Calculated properties

a Ni3Ge/6H-SiC(0001) stack was studied in DFT (r2SCAN), where its interface energy per unit area equals 1.14 J m⁻².
Within DFT (r2SCAN), a Mo/GaAs(110) stack is found to have an interface energy per unit area of 1.29 J m⁻².
Within DFT (r2SCAN), a Nb/AlAs(001) stack is found to have an interface energy per unit area of 0.63 J m⁻².
Within DFT (r2SCAN), HfGe on InP(001) is found to have an interface energy per unit area of 0.25 J m⁻².
a PtBi/β-Ga2O3(-201) stack was studied in DFT (r2SCAN), where its interface energy per unit area equals 1.27 J m⁻².
Within DFT (r2SCAN), Zr6FeAl2 on Si(110) is found to have an interface energy per unit area of 0.21 J m⁻².
a Mo2N/AlN(0001) stack was studied in DFT (r2SCAN), where its interface energy per unit area equals 1.90 J m⁻².
a Nb5Si3/Si(100) stack, with interfacial Cl was studied in DFT (r2SCAN), where its interface energy per unit area equals 1.30 J m⁻².
a LaH2/AlN(0001) stack was studied in DFT (r2SCAN), where its interface energy per unit area equals 1.25 J m⁻².
a Ru2B3/4H-SiC(0001) stack was studied in DFT (r2SCAN), where its interface energy per unit area equals 1.03 J m⁻².
a ScRh3/ZnO(000-1) stack was studied in DFT (r2SCAN), where its interface energy per unit area equals -2.23 J m⁻².
Within DFT (r2SCAN), a Hf/InAs(110) stack is found to have an interface energy per unit area of -0.35 J m⁻².
a Zr2Rh/ZnO(000-1) stack was studied in DFT (r2SCAN), where its interface energy per unit area equals -5.88 J m⁻².
a Sc3Si5/GaP(110) stack was studied in DFT (r2SCAN), where its interface energy per unit area equals 0.23 J m⁻².
a LaSi/ZnO(000-1) stack was studied in DFT (r2SCAN), where its interface energy per unit area equals -4.85 J m⁻².
a TiZn2/Ge(100) stack was studied in DFT (r2SCAN), where its interface energy per unit area equals 0.56 J m⁻².